Computed values

Mg on Hf's site next to Ta on Hf's site in monoclinic HfO2 (P21/c) (charge -1) was studied in r2SCAN (remark: such values missed their lab check), where its initial-state O 1s binding-energy shift from the perfect crystal (one atom 1.2 Å from the defect's centre) equals -0.25 eV, its initial-state O 1s binding-energy shift from the perfect crystal (one atom 1.3 Å from the defect's centre) equals -0.01 eV, its initial-state O 1s binding-energy shift from the perfect crystal (one atom 2.4 Å from the defect's centre) equals 0.36 eV, its initial-state O 1s binding-energy shift from the perfect crystal (one atom 2.5 Å from the defect's centre) equals -0.80 eV, its initial-state O 1s binding-energy shift from the perfect crystal (one atom 2.7 Å from the defect's centre, the lower in value of 2 sorts there) equals -0.51 eV and its initial-state O 1s binding-energy shift from the perfect crystal (one atom 2.7 Å from the defect's centre, the higher in value of 2 sorts there) equals -0.09 eV. Within r2SCAN, Ge on Y's site next to Si on Y's site in cubic Y2O3 (Ia-3) (charge +2, on the Y site with 6 O at 2.25 to 2.33 Å) (remark: such values missed their lab check) is found to have an initial-state O 1s binding-energy shift from the perfect crystal (one atom 3.5 Å from the defect's centre) of 1.09 eV, an initial-state O 1s binding-energy shift from the perfect crystal (one atom 3.6 Å from the defect's centre) of 1.35 eV and an initial-state O 1s binding-energy shift from the perfect crystal (one atom 4.6 Å from the defect's centre) of -0.20 eV. Within r2SCAN, C on O's site next to Sc on Hf's site in HfZrO4 (Pc) (polar orthorhombic phase, Hf and Zr in alternate (001) planes, charge +1, on the O site with 2 Hf at 2.04 to 2.13 Å and 1 Zr at 2.17 Å) (remark: such values missed their lab check; the ground state's spin is unsure) is found to have an initial-state O 1s binding-energy shift from the perfect crystal (one atom 1.8 Å from the defect's centre) of 1.58 eV, an initial-state O 1s binding-energy shift from the perfect crystal (one atom 2.3 Å from the defect's centre) of 0.04 eV, an initial-state O 1s binding-energy shift from the perfect crystal (one atom 2.4 Å from the defect's centre) of 1.58 eV, an initial-state O 1s binding-energy shift from the perfect crystal (one atom 2.6 Å from the defect's centre, the lower in value of 2 sorts there) of -0.05 eV, an initial-state O 1s binding-energy shift from the perfect crystal (one atom 2.6 Å from the defect's centre, the higher in value of 2 sorts there) of 0.09 eV and an initial-state O 1s binding-energy shift from the perfect crystal (one atom 3.0 Å from the defect's centre) of 0.23 eV. Within r2SCAN, a Mg-on-Zr substitution next to a N-on-O substitution in monoclinic ZrO2 (P21/c) (charge +3, on the O site with 3 Zr at 2.05 to 2.16 Å) (remark: such values missed their lab check) is found to have an initial-state O 1s binding-energy shift from the perfect crystal (one atom 3.0 Å from the defect's centre) of 0.75 eV, an initial-state O 1s binding-energy shift from the perfect crystal (one atom 3.2 Å from the defect's centre) of 0.84 eV, an initial-state O 1s binding-energy shift from the perfect crystal (one atom 3.8 Å from the defect's centre, the lower in value of 2 sorts there) of 0.42 eV, an initial-state O 1s binding-energy shift from the perfect crystal (one atom 3.8 Å from the defect's centre, the higher in value of 2 sorts there) of 0.95 eV, an initial-state O 1s binding-energy shift from the perfect crystal (one atom 3.9 Å from the defect's centre) of 0.51 eV and an initial-state O 1s binding-energy shift from the perfect crystal (one atom 4.0 Å from the defect's centre) of 0.63 eV. A F-on-O substitution next to a Sr-on-La substitution in hexagonal La2O3 (charge 0, on the O site with 6 La at 2.73 Å) was studied in r2SCAN (remark: such values missed their lab check), where its initial-state O 1s binding-energy shift from the perfect crystal (mean over 2 atoms 2.4 Å from the defect's centre) equals -0.17 eV, its initial-state O 1s binding-energy shift from the perfect crystal (mean over 2 atoms 3.2 Å from the defect's centre) equals -0.08 eV, its initial-state O 1s binding-energy shift from the perfect crystal (one atom 3.5 Å from the defect's centre) equals -0.17 eV, its initial-state O 1s binding-energy shift from the perfect crystal (one atom 3.6 Å from the defect's centre) equals 0.05 eV, its initial-state O 1s binding-energy shift from the perfect crystal (one atom 3.8 Å from the defect's centre) equals -0.17 eV and its initial-state O 1s binding-energy shift from the perfect crystal (mean over 2 atoms 4.1 Å from the defect's centre) equals 0.04 eV. Within r2SCAN, a La-on-Al substitution next to a Zn-on-Al substitution in α-Al2O3 (charge -1) (remark: such values missed their lab check) is found to have an initial-state O 1s binding-energy shift from the perfect crystal (one atom 3.0 Å from the defect's centre, the lower in value of 2 sorts there) of -1.25 eV, an initial-state O 1s binding-energy shift from the perfect crystal (one atom 3.0 Å from the defect's centre, the higher in value of 2 sorts there) of -0.90 eV, an initial-state O 1s binding-energy shift from the perfect crystal (one atom 3.4 Å from the defect's centre, the lower in value of 2 sorts there) of -0.70 eV, an initial-state O 1s binding-energy shift from the perfect crystal (one atom 3.4 Å from the defect's centre, the higher in value of 2 sorts there) of -0.54 eV, an initial-state O 1s binding-energy shift from the perfect crystal (one atom 3.6 Å from the defect's centre) of -0.77 eV and an initial-state O 1s binding-energy shift from the perfect crystal (one atom 4.0 Å from the defect's centre) of -0.74 eV. A Hf-on-Al substitution next to a Sr-on-La substitution in rhombohedral LaAlO3 (R-3c) (charge 0) was studied in r2SCAN (remark: such values missed their lab check), where its initial-state O 1s binding-energy shift from the perfect crystal (mean over 2 atoms 3.3 Å from the defect's centre, the lower in value of 2 sorts there) equals -0.14 eV, its initial-state O 1s binding-energy shift from the perfect crystal (one atom 3.3 Å from the defect's centre, the higher in value of 2 sorts there) equals 0.36 eV, its initial-state O 1s binding-energy shift from the perfect crystal (one atom 3.4 Å from the defect's centre) equals 0.35 eV, its initial-state O 1s binding-energy shift from the perfect crystal (one atom 4.0 Å from the defect's centre) equals -0.15 eV, its initial-state O 1s binding-energy shift from the perfect crystal (one atom 4.1 Å from the defect's centre) equals -0.07 eV and its initial-state O 1s binding-energy shift from the perfect crystal (one atom 4.2 Å from the defect's centre) equals -0.03 eV. A C-on-O substitution next to a Hf-on-Ga substitution in β-Ga2O3 (C2/m) (charge -1, on the Ga site with 6 O at 1.94 to 2.08 Å and the O site with 4 Ga at 1.87 to 2.08 Å) was studied in r2SCAN (remark: such values missed their lab check), where its initial-state O 1s binding-energy shift from the perfect crystal (mean over 2 atoms 3.2 Å from the defect's centre) equals -0.53 eV, its initial-state O 1s binding-energy shift from the perfect crystal (mean over 2 atoms 3.8 Å from the defect's centre) equals -0.56 eV and its initial-state O 1s binding-energy shift from the perfect crystal (one atom 4.0 Å from the defect's centre) equals -0.57 eV.